crystal & symmetry & method & remark & formation energy from the elements [eV per atom] \\
\hline
tetragonal Ta-Mn-Co compound Ta$_5$Mn$_4$Co & P4/mmm & MACE-MPA-0 (machine-learned potential) & - & -0.26 \\
rhombohedral copper oxide (Cu$_3$O$_2$) & R$\bar{3}$m & RPA@r2SCAN & doubtful: it includes the strain energy of another functional's geometry & -0.45 \\
trigonal francium rubidium sodium antimonide (FrRbNaSb) & P$\bar{3}$m1 & LAK & doubtful: it includes the strain energy of another functional's geometry & -0.47 \\
cubic beryllium mercury sulfide (BeHg$_3$S$_4$) & P$\bar{4}$3m & DFT (r2SCAN) & doubtful: two programs disagree under PBEsol & -0.41 \\
orthorhombic Rh-Ni compound Rh$_2$Ni$_7$ & Fmmm & AM05 & doubtful: it includes the strain energy of another functional's geometry & 0.04 \\
trigonal Sc$_9$Al$_3$SO$_2$ & P$\bar{3}$m1 & hybrid DFT (HSE06) & - & -1.29 \\
rhombohedral barium strontium tin bromide (BaSrSn$_2$Br$_{12}$) & R$\bar{3}$m & DFT-PBEsol & - & -1.35 \\
tetragonal platinum copper phosphide (Pt$_5$CuP) & P4/mmm & hybrid DFT (HSE06) & doubtful: it includes the strain energy of another functional's geometry & -0.38 \\